Simulation summary

compound & symmetry & system & theory & remark & result \\
\hline
α-quartz SiO2 & P3221 & P on Si's site next to a vacancy of O, charge 0, spin 1/2, about C1 symmetry, nucleus: O with 2 Si at 1.62 to 1.64 Å, 1.64 Å from the atom with the most spin & r2SCAN on HSE06 geometries & in a test radical the isotropic part was over 25% off the all-electron value & isotropic part of the ¹⁷O hyperfine tensor -41.4 MHz; anisotropic ¹⁷O hyperfine coupling constant b (A∥ = a + 2b) -3.18 MHz \\
IGZO & P2/m & fluorine substituting for oxygen complexed with the fluorine interstitial, Ga and Zn ordered in rows, charge +1, spin 1/2, on the O site with 2 Ga and 2 Zn at a mean 1.99 Å, about C1 symmetry, nucleus: O with 1 Ga at 1.81 Å and 2 Zn at 2.11 to 2.13 Å, with the most spin & HSE06 hybrid DFT & - & isotropic part of the ¹⁷O hyperfine tensor -49.8 MHz; anisotropic ¹⁷O hyperfine coupling constant b (A∥ = a + 2b) -79.3 MHz; ¹⁷O quadrupole coupling constant -7.01 MHz; ηQ 0.43; spin density integrated over the atom's Voronoi cell 0.487 electrons; Ns↑ − Ns↓ in the atom's PAW sphere 0.010 electrons \\
monoclinic hafnium dioxide & - & tantalum interstitial, charge +2, spin 1/2, about C1 symmetry, nucleus: O with 4 Hf at 2.15 to 2.46 Å, 1 Ta at 2.39 Å and 1 O at 2.41 Å, 2.39 Å from the atom with the most spin & DD-PBE0 on HSE06 geometries & - & isotropic part of the ¹⁷O hyperfine tensor -11.5 MHz; anisotropic ¹⁷O hyperfine coupling constant b (A∥ = a + 2b) -0.88 MHz; ¹⁷O quadrupole coupling constant -2.91 MHz; spin density integrated over the atom's Voronoi cell 0.012 electrons \\
α-Al2O3 & R-3c & Sb on Al's site, charge -1, spin 1/2, about C3 symmetry, nucleus: O with 3 Al at 1.81 to 1.92 Å and 1 Sb at 2.08 Å, 2.08 Å from the atom with the most spin, mean of 3 alike & PBEsol on HSE06 geometries & - & isotropic part of the ¹⁷O hyperfine tensor 3.43 MHz; anisotropic ¹⁷O hyperfine coupling constant b (A∥ = a + 2b) -3.69 MHz; ¹⁷O quadrupole coupling constant -1.99 MHz; spin density integrated over the atom's Voronoi cell 0.029 electrons \\